Compound, System, Method, Remark, Si-F distance at the transition state (a bond that the reaction forms) [Å], O-C distance at the transition state (a bond that the reaction forms) [Å], F-C distance at the transition state (a bond that the reaction breaks) [Å], Si-O distance at the transition state (a bond that the reaction breaks) [Å], Lower bound on the transition state's imaginary frequency [cm-1]
amorphous SiO2 surface with 4.1 fluorine atoms per square nanometer, "etch step (*O)SiF3 + CHF3(g) → *OCHF2 + SiF4(g) (CHF3 breaking the last Si-O back bond; once the site has reacted with 2 HF), at the Si that starts bonded to F at 1.56, F at 1.57, F at 1.57 and O at 1.60 Å, whose 1.60 Å bond breaks, 1.45 nm² cell", r²SCAN+rVV10, "one patch of a glass that a learned potential made; one site of one small amorphous model; the surface is metastable, as it has a lower form", 1.64, 2.43, 2.36, 1.82, 216